Calculated properties

According to r2SCAN, a carbon-for-oxygen substitution (next to 2 Ga and 1 Ir) in IrGaO₄ (iridium gallium oxide) (I4₁md) (3.12% C) has a cell parameter a of 6.358 Å, a c-axis length of 6.154 Å and a relative variation of the volume per atom of 0.904 %.
According to HSE06, neutral carbon on the nitrogen site (site 1 of 5) in Ta₅VCN₅ (P3m1) (48-atom cell) has a DOS near E_F (about ±0.4 eV) of 0.286 states/eV per atom.
At the PBEsol level, a nitrogen-for-oxygen substitution (site 3 of 8) in Y₂TaNbO₈ (yttrium tantalum niobium oxide) (P1) (1 in 24) (remark: doubtful: it relaxed to a cell whose proportions differ from the given one's by over 8%) shows a total magnetization of the cell of 1 Bohr magnetons and a maximum spin magnetic moment on a single atom of 0.570 Bohr magnetons.
According to r2SCAN, the (1 0 0) surface of Ti-Fe compound Ti₂Fe (I4/mmm) (8.9 Å film) (remark: doubtful) has a DOS near E_F (about ±0.2 eV) of 0.891 states/eV per atom, a spin polarisation near the Fermi level of 1.84 % and a maximum spin magnetic moment on a single atom of 3.089 Bohr magnetons.
At the r2SCAN+SOC level, Ba₂Sr₂Bi₂S (barium strontium bismuth sulfide) (I4/mmm) shows an electron band mass of 0.22 m₀.
According to optB88-vdW, a rhenium-for-nickel substitution in awaruite (Ni₃Fe) (1 in 24) (remark: doubtful: it includes the strain energy of another functional's geometry) has a substitutional energy of 0.73 eV.
At the PBEsol level, the (1 0 0) surface of Cs₂TiBr₅I (I4mm) (15.3 Å film) shows a calculated E_g^dir of 1.238 eV.
According to PBEsol, the Ti-Nb compound Ti₃Nb₂ (I4/mmm) has a DOS near E_F (about ±0.2 eV) of 1.651 states/eV per atom, a Hill-averaged shear modulus G_H of 24.84 GPa, a polycrystalline Young's modulus (Hill) of 70.27 GPa, a C11 of 175.9 GPa, a C12 of 120.4 GPa and a C13 of 112.5 GPa. As measured, Ti0.6Nb0.4 (alloy, Im-3m) has a Young's modulus of 80 GPa.
At the HSE06+SOC level, a bismuth-for-indium substitution in WZ InAs (1 in 18) (remark: doubtful) shows a total magnetization of the cell of 0.000 Bohr magnetons.
According to PBEsol, the Ir-Co-Ni compound IrCo₁₄Ni (P4/mmm) has a DOS near E_F (about ±0.4 eV) of 1.221 states/eV per atom, a spin polarisation near the Fermi level of -48.35 % and a maximum spin magnetic moment on a single atom of 1.768 Bohr magnetons.
At the HISS level, In4Sn3O12 (P1) shows a calculated width of the largest electronic gap close to E_F of 4.072 eV and a calculated highest occupied to lowest unoccupied eigenvalue gap of 4.072 eV. When In4Sn3O12 (R-3) is measured, the optical gap is 3.5 eV (rough estimate from transmission spectrum, degenerate n-type sputtered film, optical transmission).
According to r2SCAN, CsRbH2Br3Cl (C2) has a formation energy from the elements of -1.32 eV/atom.